Computed values

crystal, system, theory, remark, result
CCHCHCCCO adsorbed on Ir(211), -, r2SCAN+rVV10//rev-vdW-DF2, the same calculation in rev-vdW-DF2 missed its lab check, "formation energy relative to CH4(g), H2O(g) and H2(g) 7.36 eV"
SiCl2I adsorbed on Ni-terminated δ-Ni2Si(100) (axes b < a < c), -, RPBE//rev-vdW-DF2, "the same calculation in rev-vdW-DF2 missed its lab check; a bond is so stretched that an adsorbate may be little more than its pieces; some starts fell apart, so it may be short-lived", "formation energy with HCl(g), SiH4(g), HI(g) and H2(g) as reference species -3.10 eV"
cyclo[CH2CH2CH2CH2CH] adsorbed on the Si-terminated (112) surface of tetragonal MoSi2, -, rev-vdW-DF2, this method missed its lab check, formation energy relative to CH4(g) and H2(g) 2.74 eV
Ta(CO)3(ads) on TaSi2(10-12) with Si termination, -, optB88-vdW//rev-vdW-DF2, the same calculation in rev-vdW-DF2 missed its lab check, "E_f (vs. Ta(s), CH4(g), H2O(g), H2(g)) 3.86 eV"
SiH2OH adsorbate on Ru(0001), -, optB88-vdW//rev-vdW-DF2, "the same calculation in rev-vdW-DF2 missed its lab check; a bond is so stretched that an adsorbate may be little more than its pieces; some starts fell apart, so it may be short-lived", "formation energy relative to H2O(g), SiH4(g) and H2(g) -3.10 eV"
SiH2(ads) on CoSi2(111) with Si termination, -, rev-vdW-DF2, this method missed its lab check, formation energy relative to SiH4(g) and H2(g) -0.78 eV
"nitrogen incorporated in place of oxygen in an amorphous oxide of In, Ga and Zn in the atomic ratio 2:1:2", "at an O site with original Zn–O bonds of 1.93 and 1.93 Å and In–O bonds of 2.16 and 2.22 Å, E_F at the CBM, referenced to ½N2 and ½O2", HISS, "a learned potential made the glass; not checked against measurements, and a related check on crystals missed; a single hole may be bound too weakly; one site in one model", formation energy in charge state 0 5.17 eV
interstitial Cl in amorphous InGaZnO4 of low density (5.24 g/cm³), "at a site where it rests at charge -1 as a chloride ion, with Cl bonded to Zn at 2.47 Å, In at 2.68 Å, Fermi level at the conduction band minimum, against ½Cl2", r2SCAN, a learned potential made the glass; not checked against measurements; one site in one model, formation energy in charge state -1 -1.42 eV